DFT results

Crystal & Symmetry & Method & Remark & Net moment [μB/atom] \\
\hline
ZnGa4As4S & R3m & r²SCAN+rVV10 & - & 0.00 \\
Mn2Ge3O8 & P4_332 & r²SCAN+U & - & 0.00 \\
CdV2O6 & Pnma & r2SCAN & - & 0.00 \\
Zr4CuO2 & Cmcm & r2SCAN & - & 0.00 \\
InGaTe3 & Cc & HSE06 & - & 0.00 \\
La4Sn5Si2 & Pmm2 & r2SCAN & - & 0.00 \\
Ca3Au4 & R-3 & r2SCAN & - & 0.00 \\
Hf3MnFe8 & P3m1 & r2SCAN & - & 1.58 \\
La8RuV7O32 & P1 & HSE06 & the magnetic order is undecided & 0.02 \\
Cu4FeGe2S7 & C2 & r2SCAN & - & 0.00 \\
Sc2NbN3 & I4/mmm & r2SCAN & - & 0.00 \\
Ba2InO3Br & P4/nmm & r2SCAN & - & 0.00 \\
In2AsS & P4/mmm & r²SCANh & - & 0.00 \\
FeZn7 & Pm-3 & r2SCAN & - & 0.00 \\
LaFeRhSi2 & I-4m2 & r2SCAN & - & 0.00 \\
Sc3AuN & Pm-3m & r2SCAN & the magnetic order is undecided & 0.15 \\